Simulation summary

According to GGA-PBEsol, PtCrO2 (space group C2/m) (uniaxial strain ∥ [001]: +2.4%) has a distance from Pt to its farthest first-shell neighbor of 2.029 angstrom and a mean lateral strain ε_lat of -0.913 %.
At the PBE+D3(BJ) level, ZrPtSe4 (space group P2/c) ((100) plane strained biaxially by -0.5%) shows a distance from Pt to its farthest first-shell neighbor of 2.608 angstrom and a (100) out-of-plane strain of 0.476 %.
At the GGA-PBEsol level, ZrPtSi (space group Pnma) ((001) plane strained biaxially by +3%) shows a distance from Pt to its farthest first-shell neighbor of 2.621 angstrom and a (001) out-of-plane strain of -1.928 %.
At the r2SCAN meta-GGA level, PtNiGeSi (space group P2_1/m) (uniaxial strain ∥ [010]: +3%) shows a distance from Pt to its farthest first-shell neighbor of 2.934 angstrom and a mean lateral strain ε_lat of -1.007 %.
At the GGA-PBE level, PtPdSi2 (space group Pmc2_1) shows a distance from Pt to its farthest first-shell neighbor of 2.943 angstrom.
At the GGA-PBEsol level, CoPt2Ni3 (space group Cm) ((100) plane strained biaxially by +0.8%) shows a distance from Pt to its farthest first-shell neighbor of 2.703 angstrom and a (100) out-of-plane strain of -0.977 %.
At the GGA-PBEsol level, Pt4S3Se3Te2 (space group Pm) (uniaxial strain ∥ [010]: +0.8%) shows a distance from Pt to its farthest first-shell neighbor of 2.672 angstrom and a mean lateral strain ε_lat of -0.407 %.
According to GGA-PBE, PtNi3Ti2Si2 (space group Pm) (uniaxial strain ∥ [001]: -1.2%) has a distance from Pt to its farthest first-shell neighbor of 2.865 angstrom and a mean lateral strain ε_lat of 0.514 %.
At the PBE+D3(BJ) level, HfPtS4 (space group P2/m) (uniaxial strain ∥ [001]: -4.5%) shows a distance from Pt to its farthest first-shell neighbor of 2.431 angstrom and a mean lateral strain ε_lat of 0.967 %.
According to GGA-PBE, PtNiAl2 (space group Pmn21) (+1% biaxial strain in the (100) plane) has a distance from Pt to its farthest first-shell neighbor of 2.817 angstrom and a (100) out-of-plane strain of -0.891 %.
According to GGA-PBEsol, PtPdZn2 (space group Pmmm) has a distance from Pt to its farthest first-shell neighbor of 2.848 angstrom.
According to GGA-PBE, TiCo2PtSi4 (space group Pm) (uniaxial strain ∥ [100]: -1%) has a distance from Pt to its farthest first-shell neighbor of 2.902 angstrom and a mean lateral strain ε_lat of 0.530 %.